YCo2Si2(001) in I4/mmm, #139, spin-restricted | r²SCAN | surface energy 1.84 J/m2
Cs2AgAsTe4 in Fddd, #70 | r2SCAN+rVV10 | net magnetic moment 0.00 μB/atom